Calculated properties

Compound & Symmetry & Case & Method & Result \\
\hline
tetragonal CoNiAl2 intermetallic & P4/mmm & - & DFT-PBEsol & lattice constant a 2.828 Å; lattice constant c 5.752 Å \\
monoclinic MoIrCuAl6 intermetallic & Cm & Au incorporated on the Cu sublattice, 1 in 4 & DFT (LDA) & lattice constant a 5.656 Å; lattice constant b 5.654 Å; lattice constant c 9.806 Å; mean distance from the doped site to its 8 nearest neighbours 2.585 Å; change in volume per atom 1.272 % \\